Calculated properties

- amorphous In-Ga-Zn-O (In:Ga:Zn = 1:4:1), In atom (neighbours O at 2.08, 2.13, 2.15, 2.21, 2.21 and 2.25 Å; nearest metal Ga at 2.82 Å), pristine, quenched model 2: HSE06 ΔSCF on r2SCAN geometries (remark: not checked against measurements; a learned potential made the glass) core-level In 3d binding-energy shift (relative to its element's mean in the defect-free film) -0.28 eV
- VSi₂ (vanadium disilicide) [P6₂22, no. 180], (11-21) surface, outer planes as cut: VSi2/Si/VSi/VSi2 at depths of 0.0/1.4/1.5/1.8 Å: RPBE//rev-vdW-DF2 (remark: not checked against measurements) surface energy 2.33 J/m²
- Si (silicon), S substitutional next to interstitial H, N↑ − N↓ equivalent to 0 μB at q = +1 and 1 μB at q = 0: r2SCAN meta-GGA (remark: depends on the cell's size) mass-weighted displacement ΔQ between the charge states (+1/0) 0.49 amu^½ Å, largest displacement of an atom between the charge states (+1/0) 0.03 Å
- unsupported 6-cation-layer (001) slab cleaved from ferroelectric o-HfO₂ (Pca21), polar axis: c, cell area: 26 Å², HCl uptake: 2 per face per cell, face labels: as-cut polarization: r2SCAN on r2SCAN+rVV10 geometries (remark: not checked against measurements; the film left that phase as it relaxed, and what it became depends on the search; rough, as the bare film leaves this phase) energy change from the bare film (per HCl taken up, negative if favorable) -1.342 eV
- Al₃Sc (scandium trialuminide) [Pm-3m, no. 221], Ga substitutional on Sc, chemical-potential range limited by precipitation of the pure elements or by vacancies forming spontaneously, without other compounds as competing phases: optB86b-vdW on r2SCAN geometries (remark: not checked against measurements) solution energy (Al-rich, Ga from bulk Ga) 0.81 eV, solution energy (Sc-rich, Ga from bulk Ga) 2.73 eV
- amorphous In-Ga-Zn-O (In:Ga:Zn = 2:1:1), O atom (bonded to 4 In; 2.95 Å from the defect) at interstitial H (charge +1; as a hydroxyl; nearest metals In at 2.7 Å, In at 2.7 Å, In at 2.8 Å, In at 3.2 Å and Ga at 3.4 Å): r2SCAN meta-GGA (remark: such values missed their lab check; a learned potential made the glass) quadrupole coupling C_Q of ¹⁷O -1.71 MHz, field-gradient asymmetry η 0.73
- reaction cyclo[CH2CH2CHCHCH]* → CpH* + H* on Si-terminated PtSi(011) (axes b < a < c): r2SCAN+rVV10//rev-vdW-DF2 (remark: not checked against measurements) reaction energy (each species adsorbed separately) -0.50 eV
- gas-phase dissociation V(O)Me3⁻ → VMe3 + O⁻: ωB97M-V//ωB97X-D3(BJ) (remark: not checked against measurements; unsure, as CCSD(T) disagrees) dissociation energy at 0 K 6.44 eV